DFT results

triclinic ordered Zn0.5Cd0.5N6 (space group P1) by hybrid DFT (HSE06) (remark: doubtful: the cell and its end members may not have kept one structure) => energy of mixing ΔE_mix (reference states: ZnN6 and CdN6, both in space group C2) -1.194 meV per atom